Simulation summary

rVV10 gives PtSe6SnTi (P312, #149) (at a pressure of 1.5 GPa) a lowest zone-center optical phonon frequency (negative if imaginary) of -54.87 1/cm. PET-OMat-S (machine-learned potential) gives MoTa2V3C3 (P3m1) a lowest zone-center optical phonon frequency (negative if imaginary) of 49.69 1/cm. PBEsol gives Ge3Y (Cmcm, #63) (+2% [010] uniaxial strain) a lowest zone-center optical phonon frequency (negative if imaginary) of 60.92 1/cm. PBEsol predicts that As3GaIn4Sb2 (R3m, #160) has a lowest zone-center optical phonon frequency (negative if imaginary) of 25.81 1/cm. PBEsol gives PdPt (C2/m, #12) a lowest zone-center optical phonon frequency (negative if imaginary) of 100.3 1/cm. PBEsol predicts that AgMg3Pt2 (P4/mmm, #123) has a lowest zone-center optical phonon frequency (negative if imaginary) of 69.06 1/cm, a phonon-induced electrical resistivity parallel to the basal plane at 300 K of 4.667 micro-ohm cm, an e-ph resistivity at 300 K (I ∥ c) of 3.459 micro-ohm cm, a λ_ep of 0.167 and an electronic mean free path at T = 300 K of 32.59 nm. PBEsol predicts that CdMgSe4Zn2 (P3m1, #156) has a lowest zone-center optical phonon frequency (negative if imaginary) of 32.32 1/cm. PET-OMat-S (machine-learned potential) predicts that Ba4GeO8Si (Pmn2_1, #31) (at a pressure of 8 GPa) has a lowest zone-center optical phonon frequency (negative if imaginary) of 58.44 1/cm. vdW-DF3-opt1 predicts that AuPd2V (P4/mmm, #123) has a lowest zone-center optical phonon frequency (negative if imaginary) of 74.21 1/cm. SevenNet-0 (machine-learned potential) predicts that K3ORb3S2 (Fmm2, #42) has a lowest zone-center optical phonon frequency (negative if imaginary) of -48.22 1/cm. r²SCAN predicts that LiInTe2 (P-3m1) (at 4 GPa) has a lowest zone-center optical phonon frequency (negative if imaginary) of 96.98 1/cm. PBEsol predicts that Sc3Zr2TiCo6 (Cmmm) (+2.4% biaxial strain in the (001) plane) has a lowest zone-center optical phonon frequency (negative if imaginary) of 88.28 1/cm. PBEsol gives Al3AuSc2 (R-3m, #166) a lowest zone-center optical phonon frequency (negative if imaginary) of 98.29 1/cm, a phonon-induced electrical resistivity parallel to the basal plane at 300 K of 24.19 micro-ohm cm, an e-ph resistivity at 300 K (I ∥ c) of 15.81 micro-ohm cm, a λ_ep of 0.367 and an electronic mean free path at T = 300 K of 5.384 nm. r2SCAN+D3(BJ) gives TiSn3SSe7 (P3m1) a lowest zone-center optical phonon frequency (negative if imaginary) of 16.07 1/cm. r²SCAN gives MgS2Te2Zn3 (C2, #5) a lowest zone-center optical phonon frequency (negative if imaginary) of 69.34 1/cm. HSE06 gives In2SbS (P4/mmm) (remark: doubtful: the k-mesh, or the interpolation on it, may be too coarse) a lowest zone-center optical phonon frequency (negative if imaginary) of -84.17 1/cm.